Simulation summary

Compound	Symmetry	System	Method	Lattice parameter along the a axis [Å]	Cell parameter along the b axis [Å]	Unit-cell edge length c [Å]	ρ_calc [g cm⁻³]	Average nearest-neighbour interatomic distance [Å]	Minimum distance from H to its nearest neighbors [Å]
C12H12S4	P2_1/c, No. 14	2 GPa	r2SCAN+D3(BJ)	6.038	13.34	12.63	1.862	1.237	1.087